Computed values

CHOH(ads) on F-precovered Mo(110) with an F areal density of 10.7 × 10^14 cm⁻², slab area 1.12 × 10⁻¹⁴ cm² per cell by rev-vdW-DF2 (remark: this method missed its lab check on clean surfaces; the layer rearranges into a higher form than its reference, and a lower one may exist; an adsorbed state may be short-lived; the layer has a lower arrangement that the search missed) => change in adsorption energy from the clean surface (positive if weaker) 0.10 eV
CH<sub>3</sub>OH adsorbate on Rh(111) precovered with acetylacetonate (acac) at an areal density of 1.9 nm⁻², 1.57 nm² cell, acac: acetylacetonate by rev-vdW-DF2 (remark: this method missed its lab check on clean surfaces; the clean surface's cell may differ in width) => change in adsorption energy from the clean surface (positive if weaker) -0.30 eV
HI(ads) on Cl-precovered Ru(0001) with an Cl areal density of 7.9 × 10^14 cm⁻², slab area 1.02 × 10⁻¹⁴ cm² per cell by RPBE//rev-vdW-DF2 (remark: the same calculation in rev-vdW-DF2 missed its lab check on clean surfaces; an adsorbed state may be short-lived; it binds differently on the clean surface) => change in adsorption energy from the clean surface (positive if weaker) 0.28 eV
SiH2Cl adsorbed on Si-terminated tetragonal MoSi2(112) precovered with 14.5 F per nm², 1.24 nm² cell by r²SCAN+rVV10//rev-vdW-DF2 (remark: the same calculation in rev-vdW-DF2 missed its lab check on clean surfaces; the surface itself rearranges; the layer rearranges into a higher form than its reference, and a lower one may exist; an adsorbed state may be short-lived; the layer has a lower arrangement that the search missed; may include a further rebuilding of the surface) => change in adsorption energy from the clean surface (positive if weaker) 0.67 eV